Simulation summary

Within HSE06 hybrid DFT, C-site Er in 4H-CSi (P6_3mc, No. 186) (2a site, CN = 4 (Si), d_avg = 1.89 Å) is found to have a distance from the Er atom to its nearest neighbour, Si (charge +2) of 2.36 Å, a displacement of the Er atom from the lattice site (charge +2) of 0.98 Å, a distance from the Er atom to its nearest neighbour, Si (charge +1) of 2.34 Å, a displacement of the Er atom from the lattice site (charge +1) of 0.96 Å, a distance from the Er atom to its nearest neighbour, C (charge -1) of 2.41 Å and a displacement of the Er atom from the lattice site (charge -1) of 0.94 Å. Within DD-RSH-CAM, Er on Si's site in diamond cubic Si (Fd-3m) is found to have a distance from the Er atom to its nearest neighbour, Si (charge +1) of 2.69 Å, a displacement of the Er atom from the lattice site (charge +1) of 1.04 Å, a distance from the Er atom to its nearest neighbour, Si (charge 0) of 2.70 Å, a displacement of the Er atom from the lattice site (charge 0) of 1.02 Å, a distance from the Er atom to its nearest neighbour, Si (charge -1) of 2.73 Å and a displacement of the Er atom from the lattice site (charge -1) of 1.02 Å.